Within DFT-r2SCAN, amorphous InGaZnO4 containing an H_i defect (defect charge -1, H bridging Zn and Ga at 1.62 and 1.83 Å respectively, H to nearest O 2.48 Å) (remark: a learned potential made the glass; this method's wavenumbers just missed their lab check) is found to have a highest harmonic wavenumber of H of 1595 cm-1 and a Bader charge of H of -0.46 e.

Within DFT-r2SCAN, a substitutional H on an O site in amorphous indium zinc oxide (In/Zn = 5/1) (H attached to In (1.91 Å) and a second In (1.98 Å), 2.52 Å from the closest O, charge state q = -1) (remark: a learned potential made the glass; this method's wavenumbers just missed their lab check) is found to have a highest harmonic wavenumber of H of 1328 cm-1 and a Bader charge of H of -0.45 e.

Within DFT-r2SCAN, an O vacancy holding one H in amorphous In-Ga-Zn oxide (In:Ga:Zn = 2:1:3) (charge +1, with H bonded to Zn at 1.81 Å, In at 1.88 Å, and 2.78 Å from the nearest O) (remark: a learned potential made the glass; this method's wavenumbers just missed their lab check) is found to have a highest harmonic wavenumber of H of 1335 cm-1 and a Bader charge of H of -0.47 e.

H_i defect in amorphous In-Ga-Zn oxide, cation ratio In:Ga:Zn = 3:1:1 (defect charge -1, H bridging In and Ga at 1.81 and 1.85 Å respectively, H to nearest O 2.28 Å) was studied in DFT-r2SCAN (remark: a learned potential made the glass; this method's wavenumbers just missed their lab check), where its highest harmonic wavenumber of H equals 1571 cm-1 and its Bader charge of H equals -0.43 e.

interstitial H in amorphous In-Ga-Zn oxide (In:Ga:Zn = 2:2:1) (charge -1, with H bonded to In at 1.84 Å, In at 1.90 Å, and 2.52 Å from the nearest O) was studied in DFT-r2SCAN (remark: a learned potential made the glass; this method's wavenumbers just missed their lab check), where its highest harmonic wavenumber of H equals 1566 cm-1 and its Bader charge of H equals -0.42 e.

an O vacancy filled by one H in amorphous In-Ga-Zn oxide, In:Ga:Zn atomic ratio 3:2:1 (q = -1, d(H–In) = 1.83, 2.11, 2.37 Å, shortest d(H–O) = 2.43 Å) was studied in DFT-r2SCAN (remark: a learned potential made the glass; this method's wavenumbers just missed their lab check), where its highest harmonic wavenumber of H equals 1434 cm-1 and its Bader charge of H equals -0.48 e.

Within DFT-r2SCAN, an O vacancy filled by one H in amorphous In-Ga-Zn oxide, In:Ga:Zn atomic ratio 1:3:2 (defect charge -1, H bridging In and Zn at 1.79 and 2.11 Å respectively, H to nearest O 2.52 Å) (remark: a learned potential made the glass; this method's wavenumbers just missed their lab check) is found to have a highest harmonic wavenumber of H of 1612 cm-1 and a Bader charge of H of -0.44 e.

Within DFT-r2SCAN, H_i defect in amorphous In-Ga-Zn oxide, cation ratio In:Ga:Zn = 2:3:1 (In-bound H in charge state -1, bond length 1.74 Å, min. H···O separation 2.67 Å) (remark: a learned potential made the glass; this method's wavenumbers just missed their lab check) is found to have a highest harmonic wavenumber of H of 1709 cm-1 and a Bader charge of H of -0.36 e.

Within DFT-r2SCAN, a substitutional H on an O site in amorphous gallium zinc oxide (Ga/Zn = 5/1) (H attached to Ga (1.61 Å) and a second Ga (1.98 Å), 2.44 Å from the closest O, charge state q = +1) (remark: a learned potential made the glass; this method's wavenumbers just missed their lab check) is found to have a highest harmonic wavenumber of H of 1693 cm-1 and a Bader charge of H of -0.45 e.

an O vacancy filled by one H in amorphous In-Ga-Zn oxide, In:Ga:Zn atomic ratio 1:2:1 (H attached to In (1.75 Å) and a second In (2.29 Å), 2.56 Å from the closest O, charge state q = -1) was studied in DFT-r2SCAN (remark: a learned potential made the glass; this method's wavenumbers just missed their lab check), where its highest harmonic wavenumber of H equals 1648 cm-1 and its Bader charge of H equals -0.42 e.

Within DFT-r2SCAN, a substitutional H on an O site in amorphous tin zinc oxide (Sn/Zn = 1/2) (defect charge +1, H bridging Zn and Sn at 1.74 and 1.87 Å respectively, H to nearest O 2.64 Å) (remark: a learned potential made the glass; this method's wavenumbers just missed their lab check) is found to have a highest harmonic wavenumber of H of 1339 cm-1 and a Bader charge of H of -0.40 e.

H_i defect in amorphous In-Ga-Zn oxide, cation ratio In:Ga:Zn = 2:1:2 (defect charge -1, H bridging Zn and In at 1.67 and 1.96 Å respectively, H to nearest O 2.51 Å) was studied in DFT-r2SCAN (remark: a learned potential made the glass; this method's wavenumbers just missed their lab check), where its highest harmonic wavenumber of H equals 1515 cm-1 and its Bader charge of H equals -0.47 e.